Simulation summary

crystal & method & cell volume per atom [Å³ per atom] \\
\hline
ε-NiIn & PET-OMat-S (machine-learned potential) & 17.5 \\